First-principles data

Calculations on SrPbIn$_{2}$Al$_{2}$Te$_{8}$ in No. 89 with r²SCAN yield an elastic Debye temperature θ$_{D}$ of 164.9 K.
With r²SCAN, we obtain for NbPd$_{2}$Au in No. 166 (cell parameters taken from VPd$_{2}$Au) an elastic Debye temperature θ$_{D}$ of 286.6 K.
Calculations on MoO4P in Cmcm, #63 (at 15 GPa) with r²SCAN (remark: not the ground state) yield an elastic Debye temperature θ$_{D}$ of 575.5 K.
With GGA-PBEsol, we obtain for Ni2FeCo in I-4m2 an elastic Debye temperature θ$_{D}$ of 529.4 K.
With PET-OMAD-S (machine-learned potential), we obtain for WN in No. 186 an elastic Debye temperature θ$_{D}$ of 415.0 K.
Calculations on ordered LaAgAl$_{0.5}$In$_{0.5}$Ga$_{2}$ in No. 25 with GGA-PBEsol yield an elastic Debye temperature θ$_{D}$ of 281.0 K.
Calculations on CaPtPd$_{2}$ in No. 123 with GGA-PBEsol yield an elastic Debye temperature θ$_{D}$ of 279.5 K.
Calculations on Zr$_{2}$TiGe$_{6}$ in No. 21 with r²SCAN yield an elastic Debye temperature θ$_{D}$ of 457.1 K.
Calculations on Ru$_{2}$Ta$_{2}$C$_{3}$ in No. 12 with GGA-PBEsol yield an elastic Debye temperature θ$_{D}$ of 467.6 K.
Calculations on TaCuGa$_{2}$ in No. 123 with r²SCAN yield an elastic Debye temperature θ$_{D}$ of 375.3 K.
Calculations on MgLuCu$_{2}$ in No. 63 with MACE-MPA-0 (machine-learned potential) yield an elastic Debye temperature θ$_{D}$ of 231.8 K.
Calculations on LaCsSe$_{2}$ in No. 166 with r²SCAN yield an elastic Debye temperature θ$_{D}$ of 196.3 K.